Calculated properties

RPBE//r²SCAN+rVV10 predicts that the reaction O-H* + O-AlMe2* → (O)2AlMe* + CH4 (later ligand exchange; following O-H* + AlMe3 → O-AlMe2* + CH4; the grafted Al is bonded to one O and one OH of the surface) on amorphous SiO2 surface bearing 4.1 OH groups per nm² (lateral cell area of 1.45 nm²) (remark: r2SCAN+rVV10 missed its lab check on barriers; a higher saddle may lie on the way; one patch of a glass that a learned potential made) has a reaction barrier of 0.64 eV and an activation energy of the reverse reaction starting from the adsorbed products of 1.53 eV.

r²SCAN ΔSCF on r²SCAN+rVV10 geometries gives a surface Cu atom (bonded to 9 Cu, and to I of the adsorbate; level with the adsorbate-free surface's top heavy atom; one of 11 alike) beside reacted GeI4 (split into GeI (on Cu) and 3 × I (on Cu)) on pristine copper (111) substrate (areal coverage of 1.14 per square nanometer) (remark: its lab check passed, but had no case like this; other products may be lower) a BE(Cu 2p3/2) relative to the Fermi edge with single-line experimental calibration of 932.72 eV, a Cu 2p3/2 binding energy shift relative to the substrate peak of -0.08 eV, an initial-state term of ΔEB(Cu 2p3/2) relative to the substrate line of -0.26 eV and a final-state contribution to the Cu 2p3/2 core-level shift relative to the substrate peak of 0.18 eV.

HSE06 on r²SCAN+rVV10 geometries predicts that a freestanding (001)-oriented tetragonal HfO2 (P42/nmc) thin film with a thickness of 6 cation layers (planes indexed using lattice constants 3.6, 3.6, 5.2 Å, after adsorption of 1 H2O on each face of the 25 Å² cell) (remark: not checked against measurements; the film left that phase as it relaxed, and what it became depends on the search) has a surface excess energy per unit area relative to the parent crystal and gaseous H2O at 0 K, averaged over both sides of 0.103 J/m2 and an energy with respect to the bulk monoclinic (P21/c) phase and isolated H2O at 0 K of 182.1 meV per cation.

HSE06 on r²SCAN geometries predicts that an O atom (bonded to 4 Zn; to 1 In and 3 Zn without the defect; 1.50 Å from the defect) at interstitial H (charge -1; as a hydroxyl; nearest metals Zn at 2.2 Å, Zn at 2.3 Å, In at 2.5 Å, Zn at 2.7 Å and Zn at 2.9 Å) in non-crystalline In–Ga–Zn oxide with [In]:[Ga]:[Zn] = 1:1:4 (remark: such values missed their lab check; a learned potential made the glass; metals trap two of the electrons, and in HSE06 such forms are almost never as stable as charge +1; includes a lasting rearrangement of the glass) has a ¹⁷O QCC (C_Q) of -2.06 MHz.

r²SCAN+rVV10 predicts that a neutral Zn atom on Ga's site in clean GaAs(111)B-(2×2) surface (lateral cell area of 1.66 nm²) (remark: this method missed its lab check; may include the trapping of the dopant's carrier) has a 6th-to-2nd-layer segregation energy, negative when segregation is favoured of 0.12 eV and a segregation energy from the sixth to the fourth atomic layer, negative if favourable of -0.01 eV.

DFT-HSE06 gives oxygen vacancy near the a-Al2O3/a-InGa3Zn2O8 interface (at a depth of 0.4 Å in amorphous Al2O3 from interface 2, with 2 Al, 1 Ga and 1 In nearest neighbors) (remark: one site in one model; a nearby site is lower; a lower state of another sort isn't counted; includes a wider rearrangement of the stack; not converged with the cell's size; a lower structure may be missing; this method missed its lab check) an effective correlation energy U_eff at charge state +1 of -1.78 eV.

r²SCAN+rVV10 gives one Hf atom on free-standing monolayer 1T-ZrS2 with two S vacancies, one in each face and as close as they can be (where it lands, in a periodic sheet of 46 atoms) an energy of the highest occupied state referenced to the atom-side vacuum level of -5.27 eV and a bottom empty electronic level, measured from the vacuum level on the side where the atom sits of -5.07 eV.

scalar-relativistic ωB97M-V gives an isolated pair of neutral Li and Ca atoms (lowest electronic state found, spin-unrestricted) (remark: unlike r2SCAN's) a Nα − Nβ at R = 1.6 Å of 1.

ωB97X-D3(BJ) gives the activated complex of the gas-phase reaction in which Si2Cl6 silylates TiCl4 to yield Ti(SiCl3)Cl3 and SiCl4 (on the singlet surface) a magnitude of the imaginary vibrational frequency of 139 cm-1, a r_Ti–Cl (extra reactant–reactant bond) of 2.48 Å, a Mayer bond index of the additional Ti–Cl bond joining the two reactants of 0.54, a r_Ti–Si (extra reactant–reactant bond) of 3.29 Å, a Mayer bond index of the additional Ti–Si bond joining the two reactants of 0.15 and a Hirshfeld charge of the first reactant fragment of -0.04 e.

transition-state theory on HSE06-D3(BJ)//r²SCAN+rVV10 predicts that the reaction [C6H5N]H* + Hf(NMe2)4 → [C6H5N]Hf(NMe2)3* + HNMe2 (Hf(NMe2)4 = tetrakis(dimethylamido)hafnium) at a full inhibitor layer of aniline (bound by aniline + OH* → C6H6N* + H2O; 3.6 per nm²) on wurtzite CoO(0001) with 5.7 bridging OH per nm² (a model of cobalt's native oxide) (1.40 nm² cell, gas at 10 Pa) (remark: not checked against measurements; with estimated vibrations) has a log10 of the net rate per site in s⁻¹ at 150 °C, ignoring competing reactions of -32.8, a log10 of the net rate per site in s⁻¹ at 250 °C, ignoring competing reactions of -28.0 and a log10 of the net rate per site in s⁻¹ at 350 °C, ignoring competing reactions of -24.7.

CCSD(T)//PBE0-D3(BJ) gives the gas-phase reaction PH2(OMe) → PH3 + HCHO (remark: not checked against measurements) a ΔH_rxn at 298 K of 78.4 kJ mol⁻¹.

DFT (LDA) predicts that a bilayer of H-MoSTe (Te-Mo-S from the bottom) on WSe2 in AbA CbC stacking (sites lettered from the bottom, anions in capitals, strained to a common lattice) (remark: not checked against measurements) has a calculated E_gap of 1.0 eV.

DFT-r2SCAN gives LiTl (Pm-3m) a unit-cell edge length a of 3.448 Å. As measured, it has a = 3.431 Å (β-brass type, 300 K).

transition-state theory on r²SCAN+rVV10 gives the reaction Ge-H* + SiH2Cl2 → Ge-SiH2Cl* + HCl on Ge(100) (2×1) reconstructed surface with every dimer atom capped by one H (1.28 nm² slab cell, gas phase at 10 Pa) (remark: this method missed its lab check on sticking probabilities; with estimated vibrations) a log10 of the net rate per site in s⁻¹ at 150 °C, ignoring competing reactions of -16.0, a log10 of the net rate per site in s⁻¹ at 250 °C, ignoring competing reactions of -12.8, a log10 of the net rate per site in s⁻¹ at 350 °C, ignoring competing reactions of -10.6 and a log10 of the net rate per site in s⁻¹ at 450 °C, ignoring competing reactions of -9.0.

PBEsol (partly with r²SCAN force constants) + T-matrix and Boltzmann transport predicts that Mn on C's site in 3C-SiC (charge +2, 3 unpaired electrons, Mn relaxed off the site, like an interstitial beside a vacancy, no free-carrier scattering, 1e20 defects/cm³) (remark: the same calculation in r2SCAN missed its lab check on dopants that give free carriers; leaves out scattering by the defect's spin or reorientation; from a small supercell, whose images affect the defect strongly) has a mode-averaged phonon scattering rate at 2 THz due solely to defect-induced mass disorder of 0.20 ns⁻¹, a mode-averaged phonon scattering rate at 3 THz due solely to defect-induced mass disorder of 1.2 ns⁻¹, a mode-averaged phonon scattering rate at 4 THz due solely to defect-induced mass disorder of 5.5 ns⁻¹, a mode-averaged phonon scattering rate at 6 THz due solely to defect-induced mass disorder of 77 ns⁻¹, a mode-averaged phonon scattering rate at 8 THz due solely to defect-induced mass disorder of 93 ns⁻¹ and a mode-averaged phonon scattering rate at 12 THz due solely to defect-induced mass disorder of 47 ns⁻¹.

DD-r²SCAN gives a S_O center in bixbyite In2O3 (Ia-3) (global-minimum configuration found for each charge state) (remark: not checked against measurements) a relaxation volume ΔV_rel of the 0 charge state of 13.6 Å³, a biaxial strain coefficient of the defect formation energy ((001) plane, tensile positive), lowest value over all orientations, charge state 0 of -183 meV/%, a (dE_f/dε_∥)_max over orientations, (001) biaxial strain, tension positive, q = 0 of -116 meV/%, a strain sensitivity of the defect formation energy under [110] uniaxial tensile stress, signed minimum over orientations (q = 0) of -109 meV/% and a strain sensitivity of the defect formation energy under [110] uniaxial tensile stress, signed maximum over orientations (q = 0) of -7 meV/%.

DFT-PBEsol predicts that the band of the N-H stretch of weakly hydrogen-bonded NH bonded to two Si (9 modes per cell) on NH2/NH-terminated β-Si3N4(0001) (6.0 NH2 nm⁻², 6.0 NH nm⁻²) (A_cell = 1.5 nm²) has an average interatomic distance in the bonds that stretch of 1.040 Å.

r²SCAN+rVV10 gives tetrakis(dimethylamido)hafnium adsorbed on a full inhibitor layer of 3-hexyne (bound by hexyne → C6H9* + ½ H2; 3.4 per nm²), less one molecule per cell, on clean (110) surface of tungsten (slab cell with a surface area of 1.48 nm²) a d(H_ads–W_surf), shortest of 3.13 Å, a Hf height of the precursor above the pristine layer's top heavy atom of 2.3 Å and an adsorbate net charge from Bader analysis of 0.00 e.

HSE06 ΔSCF on r²SCAN geometries predicts that a Vac_O center in antiferrodistortive TiSrO3 (charge +2, on the O site with 2 Ti at 1.96 Å and 4 Sr at 2.76 Å, atom: O with 2 Ti at 1.93 to 2.00 Å and 4 Sr at 2.67 to 2.98 Å, 2.6 Å from the defect) (remark: such values missed their lab check) has an O 1s core-level shift relative to the same site in the perfect crystal of 0.13 eV and an O 1s XPS chemical shift vs. the mean of all oxygen sites in the defect-free crystal of 0.12 eV.

r²SCAN on HSE06 geometries predicts that Zn on Si's site next to interstitial F in diamond cubic Si (Fd-3m) (charge +1, spin 1, about Cs symmetry, nucleus: Si with 3 Si at 2.32 to 2.34 Å and 1 Zn at 2.44 Å, with the most spin) (remark: the ground state is unsure; not fully relaxed; sensitive to the k-mesh) has a N↑ − N↓ in the atom's Voronoi cell of 0.212 electrons.

r²SCAN+rVV10 predicts that a full inhibitor layer of 1-octanethiol (bound by OctSH → C8H17S* + ½ H2) on clean (0001) surface of ruthenium (A = 1.57 nm², θ = 5.7 molecules nm⁻²) has a mean S-Ru bond length to the surface of 2.38 Å, an average Bader charge on each molecule's largest adsorbed fragment of -0.35 e and an inhibitor-induced change in the dipole moment of the cell, relative to the uninhibited surface, positive if its positive end points away from the surface of 2.07 e Å.

optB88-vdW//rev-vdW-DF2 predicts that the surface reaction BOC(CH3)(CHC(CH3)(O))(ads) → acac(ads) + B(ads) on Rh(211) (acac: acetylacetonate) (remark: the same calculation in rev-vdW-DF2 missed its lab check) has an activation energy from the adsorbed reactant of 1.23 eV.

ωB97M(2) with measured sublimation enthalpies gives Pt(PF3)4(g) → Pt(s) + 4 PF3(g) (remark: the same calculation in ωB97M-V missed its lab check) an enthalpy of reaction at 298 K of 1.92 eV.

RPBE//rev-vdW-DF2 predicts that the reaction AlH* → Al* + H* on Al-terminated RuAl(100) has an activation energy from the adsorbed reactant of 0.70 eV.